Calculated properties

DFT (LDA) gives wurtzite GaN alloyed with Mg and Zr at 4.17% and 4.17% of the cation sites, respectively (zero stress, single Ga₄₄Mg₂Zr₂N₄₈ SQS, homogeneous polarization switching via the nonpolar h-BN-like phase) (remark: the same calculation in r2SCAN+rVV10 missed its lab check; real films switch at far lower fields) a forward-switching intrinsic E_c, from the steepest gradient of the energy–polarization path of 36.0 MV/cm and an intrinsic switching field from the maximum slope of the energy path, backward of 35.1 MV/cm.
r²SCAN+rVV10 gives an adsorbed manganese cluster of 4 atoms on clean AlN(101̄0) (without surface reaction) (remark: this method missed its lab check; its magnetic state differs between methods; the flat form isn't level) an energy of the heaped or upright form less the flat-lying form of 0.82 eV.
DFT-r2SCAN gives an interstitial O2 molecule in amorphous In-Ga-Zn oxide (In:Ga:Zn = 5:1:6) (charge 0, as a triplet O2 molecule, with O bonded to no metal, and O bonded to In at 2.60 Å) (remark: a learned potential made the glass) a r(O–O) of 1.209 Å, an ω_max of the defect (harmonic, host fixed) of 1528 1/cm and a Bader charge averaged over those O atoms of -0.08 e.
DFT-r2SCAN gives the Mn_Si defect in beta-silicon nitride (lowest-energy structure taken separately for each charge) (remark: the supercell may bias an open shell's anisotropy; not checked against measurements) a min eig(P_ij), elastic dipole tensor, q = -2, E_F − E_VBM = 0 (positive for expansion) of 13.5 eV, a middle principal elastic dipole moment at charge -2, Fermi level at VBM (sign convention: positive expands the crystal) of 20.5 eV and a maximum eigenvalue of the elastic dipole tensor P_ij for q = -2 and E_F = E_VBM (positive = expansive) of 21.5 eV.
r²SCAN+rVV10 gives the etch step *Ga + *OH + HF(g) + HF(g) → *Ga-F + HF(g) + H2O(g) (HF turning OH into H2O, with a second HF as the proton's relay) on GaAs(110), with one OH on each top Ga and one H on each top As (surface unit cell of 1.35 nm²) (remark: the surface is metastable, as it has a lower form) an ω_imag at the TS, lower bound on its absolute value of 36 1/cm.
optB88-vdW//rev-vdW-DF2 gives bond scission in adsorbed CH₃CH₂CH yielding CH₃CH₂C* + H* on the Ni/Si termination of NiSi(010) (Miller indices for b < a < c) (remark: the same calculation in rev-vdW-DF2 missed its lab check) a reaction barrier measured from the adsorbed reactant of 0.91 eV.
binary-encounter-Bethe (BEB) theory on Hartree-Fock orbitals with an ωB97M-V threshold gives gaseous SnMe2F (name: fluorodimethyltin) (remark: not checked against measurements) a σ_max (total electron-impact ionization) of 10.2 Å² and an incident electron energy at maximum ionization cross section of 76 eV.
DLPNO-CCSD(T)/CBS//B3LYP-D4 plus ωB97M-V/SMD solvation gives the aqueous reaction H2O + SiHF(OH)2 → SiF(OH)3 + H2 (undissociated molecules at 1 mol/L in pure water, no explicit solvent) (remark: checked against only a few measurements) a ΔG_rxn at 25 °C of -86.5 kJ/mol.
ωB97M-V/SMD//B3LYP-D4 predicts that HF-mediated Ge–Si bond scission in the SiGe model cluster GeH(OH)₂-SiH₃ in water (plus 3 explicit H2O, etchant conc. 1 M, proceeding associatively) (remark: this method missed its lab check; in ωB97M-V/SMD it lies below a neighboring minimum, so is no barrier from that side) has a Gibbs activation energy ΔG‡ of TS1 measured from the separate reactants (2 H transfers with formation of the Ge-F bond, 25 °C) of 48.9 kJ/mol and a Gibbs energy ΔG of transition state 3 (involving 2 hydrogen transfers) at 25 °C referenced to the reactants at infinite separation of 148.1 kJ/mol.
DD-PBE0 on HSE06 geometries predicts that the Oᵢ-Nᵢ complex in diamond cubic silicon (Fd3̄m) (charge 0, spin 1/2, about Cs symmetry, nucleus: Si with 4 Si at 2.37 to 2.43 Å, 3.3 Å from the atom with the most spin) (remark: this charge is never the stable one) has a N↑ − N↓ in the atom's Voronoi cell of 0.043 electrons.
r²SCAN+rVV10 predicts that SiMe3(OMe) adsorbed on amorphous SiO2 with 4.1 Si-CH3 per nm² (molecularly adsorbed at 0.69 per nm²) (remark: one small patch, and a learned potential made the glass) has a closest-contact distance between adsorbate O and surface H atoms not bonded to each other of 2.32 Å and a largest change in C-O bond length on adsorption of 0.012 Å.
DFT-r2SCAN predicts that substitutional lanthanum on an tantalum site in a-TaN (arithmetic mean over sites) (remark: not checked against measurements; a learned potential made the glass; some hops differ from the host atom's; other atoms move most in some hops; some hops don't start from their lowest state; sites were chosen for an easy hop of the host's atom) has an excess activation energy of vacancy-mediated hopping over Ta's own (hop barrier difference less vacancy binding) of -3.62 eV.